Calculated properties

BiSbTe3 (R3m) by r2SCAN (remark: doubtful: the k-mesh, or the interpolation on it, may be too coarse) -> DOS within ~0.2 eV of EF 0.437 states/eV per atom
MnS (I-4m2) by SCAN -> net magnetic moment μ 0.0 μB per atom
Au1 O2 Sb1 (R-3m), at 10 GPa by PBEsol (remark: doubtful) -> DOS within ~0.2 eV of EF 0.087 states/eV per atom
TiGe3O8 (C2/m), +1% biaxial strain in the (010) plane by PBE -> conduction-band effective mass 1.22 m₀
As1 K1 Mg1 (P4/nmm), +3% biaxial strain in the (100) plane by GW (G0W0 from LDA) -> calculated lowest direct bandgap 1.325 eV
Bi1 In4 P2 Sb1 (Pmm2) by PBE -> cell volume per atom 32 A^3/atom
β-Si3N4, -2.4% biaxial strain in the (0001) plane by r2SCAN -> E_strain 22.52 meV/atom, average in-plane stress (σxx + σyy)/2 (tensile > 0) -14.76 GPa
Ga1 In1 N1 Sb1 (P4/mmm) by LDA -> B0 93 GPa